Simulation summary

crystal	space group	case	theory	remark	formation energy [eV per atom]
ordered In$_{0.5}$Ga$_{0.5}$As$_{0.5}$Sb$_{0.5}$	#59	-	MACE-MPA-0 (machine-learned potential)	doubtful	0.0
Zr$_4$P	#221	-	PET-OMat-S (machine-learned potential)	-	-0.3
Cs3TaO4	Imm2	-	r2SCAN meta-GGA	-	-2.4
Co2Pt7	P-31m	-	r2SCAN meta-GGA	-	-0.1
NaBaVF$_6$	#149	-	HSE06 hybrid DFT	-	-3.5
ordered Mg$_{0.2}$Hg$_{0.4}$Zn$_{0.4}$Te	#160	R3m order with 36% unlike pairs	PET-OMat-S (machine-learned potential)	-	-0.4
Sr2IrCoSi2	P-4m2	-	MS-PBEl	-	-0.5
MgAl$_2$GeO$_6$	#148	-	MACE-MPA-0 (machine-learned potential)	-	-2.7
VPb$_2$	#180	-	MACE-MPA-0 (machine-learned potential)	not the ground state; doubtful: it relaxed to a cell whose proportions differ from the given one's by over 8%	0.5
La$_5$BiSe$_4$	#87	-	LAK	doubtful: it includes the strain energy of another functional's geometry	-1.9
Ge$_3$Bi$_6$SbAs$_2$	#12	-	vdW-DF2	-	0.2
W$_2$RuCu	#123	-	r2SCAN meta-GGA	-	0.2
Hf2Te3SeCl4	Cm	-	r2SCAN-L	doubtful: it includes the strain energy of another functional's geometry	-1.3
BaKBiTe$_3$	#11	-	vdW-DF2	doubtful: it includes the strain energy of another functional's geometry	-1.1
ScInAl2N4	Cmmm	-	DFT (PBEsol)	-	-1.0
RbMgSb	#129	-	r2SCAN meta-GGA	-	-0.7
TaCo$_3$Al$_2$	#123	-	MS2	doubtful: it includes the strain energy of another functional's geometry	-0.5
Ge2STe3	P-3m1	-	rev-vdW-DF2	-	0.0
Mg2GeO4	Imma	-	LAK	doubtful: it includes the strain energy of another functional's geometry	-2.6
MnGe (manganese monogermanide)	#191	spins ferromagnetic	AM05	doubtful: it includes the strain energy of another functional's geometry	-0.2
Sr$_2$Ni$_3$ZnGa$_4$	#115	-	PET-OMat-S (machine-learned potential)	-	-0.4
Pt2Ga2Sn	P-3m1	-	DFT-LDA	-	-0.5
SnHfMoS$_6$	#156	-	DFT-LDA	doubtful: it includes the strain energy of another functional's geometry	-0.9
W$_2$RuAg	#123	-	r2SCAN-L	-	0.5